At the AM05 level, MoAl2W3N6 in Cm (remark: doubtful: it includes the strain energy of another functional's geometry) shows an energy of mixing from WMoN2 and WAlN2 in the Cm structure of -30.41 meV/atom.